gaseous SbH2(SiH3), name: dihydrido(silyl)antimony by G0W0@ωB97X-D3(BJ)//ωB97X-D3(BJ) (remark: not checked against measurements) → binding energy of occupied level 2, counted from the highest, with levels of like energy grouped 10.9 eV, binding energy of occupied level 3, counted from the highest, with levels of like energy grouped 12.1 eV, binding energy of occupied level 4, counted from the highest, with levels of like energy grouped 12.9 eV, binding energy of occupied level 5, counted from the highest, with levels of like energy grouped 17.2 eV, binding energy of occupied level 6, counted from the highest, with levels of like energy grouped 18.9 eV
bare InP(110), O atom (bonded to P of the surface) of adsorbed atomic O, coverage 0.68 per nm² by HSE06 ΔSCF on r2SCAN+rVV10 geometries (remark: its lab check passed, but had no case like this) → O 1s binding energy (referenced to the vacuum level of the adsorbate-free surface, calibrated to one measured line) 533.81 eV
reactant complex (RC) for Ga(CH₃)₃ + (CH₃)₃CNH₂ → Ga((CH₃)₃CNH)(CH₃)₂ + CH₄ (protolysis, gas phase), spin-zero state by PBE0-D3(BJ)//ωB97X-D3(BJ) (remark: not checked against measurements) → ΔH_298 with respect to the isolated reactants -80.8 kJ mol⁻¹
amorphous In-Ga-Zn oxide (In:Ga:Zn = 1:1:2), In atom (bonded to 5 O at 2.07 to 2.28 Å), defect-free, quenched sample 7 by HSE06 on r2SCAN geometries (remark: such values missed their lab check, which had only other elements; a learned potential made the glass) → QCC C_Q for In-115 297 MHz
amorphous gallium-zinc oxide (1:5 Ga:Zn), O atom (bonded to 1 Ga and 2 Zn; 3.74 Å from the defect) at interstitial H (charge -1; as a hydroxyl; nearest metals Ga at 2.4 Å, Zn at 2.4 Å, Zn at 2.8 Å, Zn at 3.0 Å and Zn at 3.1 Å) by DFT (r2SCAN) (remark: not checked against measurements; a learned potential made the glass; metals trap two of the electrons, and in HSE06 such forms are almost never as stable as charge +1; includes a lasting rearrangement of the glass; without the cell's charged background, about 0.2 eV higher per unit of positive charge; with the core hole its sign may differ) → ΔE_B(O 1s, initial state) with respect to the pristine-film O average -0.20 eV, initial-state contribution to the O 1s binding energy shift, referenced to the same atom with no defect present -0.02 eV
amorphous indium-zinc oxide (1:1 In:Zn), O atom (bonded to 3 In; 3.02 Å from the defect) at an O vacancy holding one H (charge +1; as H on metal; the missing O was bonded to 1 In and 2 Zn; nearest metals Zn at 1.8 Å, Zn at 1.9 Å, In at 2.4 Å, In at 3.4 Å and Zn at 3.5 Å) by DFT (r2SCAN) (remark: not checked against measurements; a learned potential made the glass; without the cell's charged background, about 0.2 eV higher per unit of positive charge; with the core hole its sign may differ) → ΔE_B(O 1s, initial state) with respect to the pristine-film O average -0.24 eV, initial-state contribution to the O 1s binding energy shift, referenced to the same atom with no defect present -0.01 eV
reaction HfH(NH2)CpCl2* → HfH(NH2)CpCl* + Cl* on Hf/N-terminated HfN(100) by harmonic transition-state theory on r2SCAN+rVV10//rev-vdW-DF2 (remark: the same calculation in rev-vdW-DF2 missed its lab check on barriers) → log₁₀ of the forward rate constant k_f (s⁻¹) at 200 °C 9.4, log₁₀ of the forward rate constant k_f (s⁻¹) at 300 °C 9.9, log₁₀ of the forward rate constant k_f (s⁻¹) at 400 °C 10.3, log10 of the reverse rate coefficient in s⁻¹ per surface site at 300 °C, for unit coverages of the reacting species 5.4
a-In–Ga–Zn–O with cation ratio In:Ga:Zn = 2:3:1, 36 Ga atoms, quenched sample no. 3, free of defects by DFT (r2SCAN) (remark: such values missed their lab check; a learned potential made the glass) → mean absolute ⁷¹Ga quadrupolar coupling constant C_Q over all sites 15.0 MHz, mean absolute ⁷¹Ga quadrupolar coupling constant C_Q over the 22 sites coordinated by 4 O atoms 16.1 MHz, mean absolute ⁷¹Ga quadrupolar coupling constant C_Q over the 14 sites coordinated by 5 O atoms 13.1 MHz